First-principles data

Formula & Space group & Functional & Enthalpy of formation [eV/atom] \\
\hline
Sn6SSeTe4 & Cm & PET-MAD-S 1.6 (machine-learned potential) & -0.3 \\